{"formula": "Pt2NiAl3 intermetallic", "sg": "P-4m2, tetragonal", "xc": "r²SCAN", "energy of formation [eV per atom]": -0.7}
{"formula": "HfCe2N2S2", "sg": "I4/mmm, tetragonal", "xc": "MACE-MPA-0 (machine-learned potential)", "energy of formation [eV per atom]": -1.8}
{"formula": "Gd3Ni3AlGa2 intermetallic", "sg": "Amm2, orthorhombic", "xc": "r²SCAN", "remark": "doubtful: it includes the strain energy of another functional's geometry", "energy of formation [eV per atom]": -0.6}
{"formula": "tungsten aluminum oxide WAlO4", "sg": "Cm, monoclinic", "xc": "GGA-PBEsol", "energy of formation [eV per atom]": -2.5}